DFT results

When (dimethylamino)dimethyl(octyl)silane adsorbed on methyl-functionalized amorphous SiO$_{2}$ (model of SiOCH) with 2.8 Si-CH$_{3}$/nm² and 1.4 OH/nm² (2.90 nm² cell, gas at 10 Pa) is calculated with transition-state theory on HSE06-D3(BJ)//r2SCAN+rVV10 (remark: not checked against measurements; one patch of a glass that a learned potential made; the slab may have a lower form), the log10 of the equilibrium site occupancy (fraction of sites) by the intact molecule at 250 °C, neglecting reactions is -6.0. We ran transition-state theory on optB88-vdW//r2SCAN+rVV10 on tetrakis(tert-butoxo)hafnium adsorbed on a full inhibitor layer of butanethiol (bound by BuSH → C4H9S* + ½ H2; 6.1 per nm²) on clean Cu(111) (1.48 nm² cell, gas at 10 Pa) (remark: not checked against measurements; with estimated vibrations) and found that its log10 of the equilibrium site occupancy (fraction of sites) by the intact molecule at 250 °C, neglecting reactions is -9.2. We ran transition-state theory on r2SCAN+rVV10 on tetrakis(dimethylamido)hafnium adsorbed on a full inhibitor layer of (dimethylamino)trimethylsilane (bound by SiMe3(NMe2) + H* → SiC3H9* + C2H7N; 2.7 per nm²) on amorphous Al$_{2}$O$_{3}$ surface with an OH density of 7.2 nm⁻² (1.11 nm² cell, gas at 10 Pa) (remark: not checked against measurements; one patch of a glass that a learned potential made; the slab has a lower form; with estimated vibrations) and found that its log10 of the equilibrium site occupancy (fraction of sites) by the intact molecule at 250 °C, neglecting reactions is -8.4. We ran transition-state theory on rev-vdW-DF2//r2SCAN+rVV10 on tricarbonyl(trimethylenemethane)ruthenium adsorbed on a full inhibitor layer of 1,2,4-triazole (bound by triazole → C2H3N3*; 3.8 per nm²), less one molecule per cell, on bare Ru(0001) (1.57 nm² cell, gas at 10 Pa) (remark: not checked against measurements; it binds more strongly between the inhibitors; with estimated vibrations) and found that its log10 of the equilibrium site occupancy (fraction of sites) by the intact molecule at 250 °C, neglecting reactions is -8.1. We ran transition-state theory on optB88-vdW//r2SCAN+rVV10 on pyridine adsorbed on amorphous HfO$_{2}$ surface with an OH density of 6.7 nm⁻² (1.19 nm² cell, gas at 10 Pa) (remark: not checked against measurements; one patch of a glass that a learned potential made) and found that its log10 of the equilibrium site occupancy (fraction of sites) by the intact molecule at 250 °C, neglecting reactions is -0.5. We ran transition-state theory on HSE06-D3(BJ)//r2SCAN+rVV10 on MoO2Cl2 adsorbed on a full inhibitor layer of 1,2-ethanedithiol (bound by ethanedithiol + NH2* → C2H5S2* + NH3; 3.4 per nm²), less one molecule per cell, on amorphous Si3N4 with 4.3 NH2 and 4.3 NH per nm² (1.16 nm² cell, gas at 10 Pa) (remark: not checked against measurements; one patch of a glass that a learned potential made; the reference layer relaxed to a lower form; the slab has a lower form; with estimated vibrations) and found that its log10 of the equilibrium site occupancy (fraction of sites) by the intact molecule at 400 °C, neglecting reactions is -6.6. When (cyclopentadienyl)tris(dimethylamido)hafnium adsorbed on a full inhibitor layer of trimethoxy(phenyl)silane (bound by SiPh(OMe)3 → SiC9H13O3* + ½ H2; 1.3 per nm²), less one molecule per cell, on clean W(110) (1.48 nm² cell, gas at 10 Pa) is calculated with transition-state theory on optB88-vdW//r2SCAN+rVV10 (remark: not checked against measurements; with estimated vibrations), the log10 of the equilibrium site occupancy (fraction of sites) by the intact molecule at 250 °C, neglecting reactions is -4.0. We ran transition-state theory on rev-vdW-DF2//r2SCAN+rVV10 on tricarbonyl(2,3-dimethylbutadiene)ruthenium adsorbed on a full inhibitor layer of acetylacetone (enol) (bound by Hacac → C5H7O2* + ½ H2; 3.4 per nm²) on bare TiN(100) surface (1.78 nm² cell, gas at 10 Pa) (remark: not checked against measurements; its electronic state is in doubt; with estimated vibrations) and found that its log10 of the equilibrium site occupancy (fraction of sites) by the intact molecule at 250 °C, neglecting reactions is -11.3.